Simulation summary

Formula & Space group & System & Theory & Electronic density of states near the Fermi level (within about 0.2 eV) [states/eV per atom] & Mean carrier speed at the Fermi energy [10⁵ m/s] \\
\hline
LuMg & Pm$\bar{3}$m, no. 221 & keeping the MgDy lattice & DFT-PBE & 1.016 & 4.391 \\
Rh & Fm-3m & - & DFT-r2SCAN & 1.278 & 6.244 \\